Computed values

compound	space group	system	method	remark	result
ZnO	-	N-for-O substitution adjacent to a native Zn interstitial, charge +2, spin 1/2, about C1 symmetry, nucleus: Zn with 3 O at 1.85 to 2.20 Å, 1 N at 1.97 Å and 2 Zn at 2.48 to 2.67 Å, 1.97 Å from the atom with the most spin	HSE06	the sign means little, as η is near 1	eQV_zz/h (⁶⁷Zn) 38.2 MHz; η_Q 0.96
monoclinic InGaZnO4	#10	Rh-for-Ga substitution, Ga and Zn ordered in rows, charge +1, spin 1/2, about Cs symmetry, nucleus: Zn with 4 O at 1.96 to 2.06 Å, 3.42 Å from the atom with the most spin, mean of 2 alike	HSE06	-	eQV_zz/h (⁶⁷Zn) 17.2 MHz; η_Q 0.48; Voronoi spin population of the atom 0.006 electrons; s-orbital spin population in the atom's PAW sphere 0.001 electrons; net p-electron spin within the atom's projector augmented-wave sphere 0.003 electrons; N_d↑ − N_d↓ in the atom's PAW sphere 0.003 electrons